Formula & Space group & System & Method & Remark & Result \\
\hline
monoclinic CaMgLaWO₆ & No. 8 & - & DFT-PBEsol & - & atomic volume 13.3 A^3/atom \\
tetragonal Ca₅Au₂O₈ & No. 139 & - & DFT (r2SCAN) & - & formation energy from the elements -2.24 eV atom⁻¹ \\
calcium carbide-III & - & - & HSEsol & - & computed min. direct gap 4.049 eV \\
Na4HClBr2 & P2/m & - & DFT (r2SCAN) & - & formation energy from the elements -1.50 eV atom⁻¹ \\
high-temperature Ru₂Ge₃ & - & at p = 3 GPa & DFT (r2SCAN) & without LO-TO splitting & top zone-centre optical mode 334 1/cm \\
hexagonal cesium magnesium bromide & No. 194 & - & SevenNet-l3i5 (machine-learned potential) & - & atomic volume 35.2 A^3/atom \\
rhombohedral Ga₅AlP₂As₄ & No. 146 & uniaxial strain ε = +2.4% along [11̄00] & DFT (r2SCAN) & - & computed min. direct gap 1.079 eV \\
monoclinic Cu₂CdGeSeTe₃ & No. 8 & +1.5% (001) biaxial strain & MACE-MPA-0 (machine-learned potential) & - & lowest zone-center optical phonon frequency (negative if imaginary) 45.80 1/cm \\
monoclinic Ge₄O₂SBr₂ & No. 12 & - & DFT (r2SCAN) & - & mean first-shell distance at the Ge site 2.148 Å \\
trigonal Sn₂Pb₉Si & No. 156 & - & hybrid DFT (HSE06) & - & computed band gap Eg 0.00 eV \\
Zr6Nb & R-3 & - & r2SCAN+SOC & - & density of states within about 0.2 eV of the Fermi energy 1.347 states/eV per atom \\
Hg2GeSiBi4 & I-4 & - & SCAN+rVV10 & doubtful: it includes the strain energy of another functional's geometry & formation energy from the elements 0.24 eV atom⁻¹ \\
rhombohedral Ca₂SSe & No. 166 & +0.75% (0001) biaxial strain & rSCAN & - & computed min. direct gap 3.392 eV \\
MgCdInBi & Pmmm & -2.4% uniaxial strain along [001] & MACE-MPA-0 (machine-learned potential) & doubtful: it relaxed to a cell whose proportions differ from the given one's by over 8% & atomic volume 26.0 A^3/atom \\
triclinic Cu₄Zn₂Sn₂Se₇S & No. 1 & at p = 3 GPa & hybrid DFT (HSE06) & - & computed band gap Eg 0.86 eV \\
monoclinic HgZn₂Se₃ & No. 5 & - & DFT (r2SCAN) & without LO-TO splitting & top zone-centre optical mode 234 1/cm \\